First-principles data

HSE06 gives substitutional Cd on the Pb site (Cd_Pb) in tetragonal perovskite lead titanium oxide a Cd–O nearest-neighbour bond length for charge 0 of 2.37 Å and a Cd off-site displacement, q = 0 of 0.18 Å.